First-principles data

Ta6NiRh (Pm-3), (321) surface, no spin by r2SCAN => specific surface energy 2.9 J/m^2
Li10Lu10O19 (Imm2, #44) by r2SCAN => compression modulus 109 GPa
V2Si4O13 (P1) by HSE06 => calculated E_g 4.9 eV
BaMn2P2 (I4/mmm, #139) by r2SCAN => net magnetization 0.0 μ_B/atom
Ti3BN (C2/m) by r2SCAN => average volume per atom 12 Å³/atom
CaMgAl2Si2N6 (P1, #1) by r2SCAN => net magnetization 0.0 μ_B/atom
CsRbGdLuO4 (Pmma, #51), (100) surface by r²SCAN+rVV10 => specific surface energy 0.6 J/m^2
Mo2GaN (P6_3/mmc, #194) by a learned potential, on a structure that the potential relaxed and DFT didn't => volume after relaxation with a machine-learning interatomic potential instead of DFT 12.65 Å³/atom, E_f (MLIP energy and geometry, not DFT-relaxed) -0.221 eV/atom, energy relative to competing phases from a machine-learning potential, on a geometry optimized with the potential but not with DFT 155 meV/atom
Be2TeSe (Pna21), carriers: holes by HSE06 with spin-orbit coupling where it matters, at 300 K => valence-band DOS effective mass m_d* from HSE06 0.49 m_e
LaCeN2 (R-3m), dilute O solute by r2SCAN => N-site substitutional solution enthalpy of O -6.37 eV, E_sol(O_N) at the solubility limit 0.15 eV, relaxation volume of O on the N site -1.8 Å3
CdCO3 (Cmcm) by r2SCAN => compression modulus 100 GPa [experiment: CdCO3 (R-3c): bulk modulus 97 GPa]
Pd2HfGa (P6_3/mmc, #194), (10-10) surface by PBEsol => specific surface energy 1.9 J/m^2
CsTiW3Si8N16 (P-6m2) by r2SCAN => ΔH_f -1.2 eV/atom
KTlLa2Th2Ti2O12 (Pmma, #51) by r2SCAN => average volume per atom 15 Å³/atom
CrFe2Pt4 (C2/m, #12), (001) surface, slab: large by r2SCAN => hydrogen adsorption energy calculated with the r²SCAN functional -0.46 eV, oxygen adsorption energy calculated with the r²SCAN functional 0.84 eV, hydrogen adsorption energy minus oxygen adsorption energy with the r2SCAN meta-GGA functional -1.30 eV
HgS (mercury(II) sulfide) (Pm-3n, #223) by r2SCAN => theoretical density 5.98 g/cc, decomposition energy (negative if stable) 122 meV/atom, E_coh 1.81 eV/atom [experiment: HgS (phase not stated): cohesive energy 2.064 eV per atom (298 K); HgS (red, hexagonal, P3121): density 8.17 g/cm³ (298 K)]